Calculated properties

Ti3NbCN3 (Cm), (010) facet, 7.5 Å film / PBEsol / computed electronic band gap 0.00 eV
Sn5SiGe6 (P3m1), neutral Sn vacancy (site 1 of 5), 36-atom cell, from the pure elements / PBE (remark: doubtful: it includes the strain energy of another functional's geometry) / E_form 1.48 eV